r²SCAN+U predicts that CuMgCoO4 in Imma has a single-crystal elastic constant C11 of 324 GPa, a single-crystal elastic constant C12 of 102 GPa, a single-crystal elastic constant C13 of 156 GPa, a single-crystal elastic constant C22 of 306 GPa, a single-crystal elastic constant C23 of 166 GPa and a single-crystal elastic constant C33 of 254 GPa.

r²SCAN gives orthorhombic Zr2RhGe in Pmc2_1 a single-crystal elastic constant C11 of 207 GPa, a single-crystal elastic constant C12 of 119 GPa, a single-crystal elastic constant C13 of 135 GPa, a single-crystal elastic constant C22 of 237 GPa, a single-crystal elastic constant C23 of 98.5 GPa and a single-crystal elastic constant C33 of 179 GPa.

r²SCAN gives Y6FeGa2 in P-62m a single-crystal elastic constant C11 of 85.1 GPa, a single-crystal elastic constant C12 of 42.0 GPa, a single-crystal elastic constant C13 of 43.2 GPa, a single-crystal elastic constant C33 of 81.9 GPa and a single-crystal elastic constant C44 of 40.5 GPa.

r²SCAN+rVV10 gives C7H6Cl2N2S in P-1 a single-crystal elastic constant C44 of 6.1 GPa, a single-crystal elastic constant C55 of 16.8 GPa, a single-crystal elastic constant C66 of 7.7 GPa, a single-crystal elastic constant C14 of -0.7 GPa, a single-crystal elastic constant C15 of -8.3 GPa and a single-crystal elastic constant C16 of 3.5 GPa.